DFT results

LAK on r²SCAN geometries gives an In atom (bonded to 6 O; 3.84 Å from the defect) at an O vacancy holding two H (charge 0; as two H on metals; the missing O was bonded to 2 In and 1 Ga; nearest metals Ga at 1.9 Å, In at 2.0 Å, In at 2.5 Å, Zn at 3.1 Å and Ga at 3.4 Å) in amorphous InGaZnO4 (cooled at 3 K/ps) (remark: such values missed their lab check, which had only other elements; a learned potential made the glass) a ¹¹⁵In NQCC (C_Q) of 158 MHz.
rev-vdW-DF2 on r²SCAN+rVV10 geometries predicts that one Ar atom in amorphous SiO₂ network (at one cell's bottleneck, in a ring of 7 Si and 7 O atoms, centred 2.08 Å from the nearest atom of the undisturbed glass, closest contact Ar to O 2.70 Å) (remark: not checked against measurements; a learned potential made the glass) has an energy barrier for permeation from the gas phase to the highest saddle point on the most favourable path through the glass of 1.05 eV and an ETS − E_min for diffusion (TS: highest point of the easiest path through the glass, min: lowest-energy site) of 1.24 eV.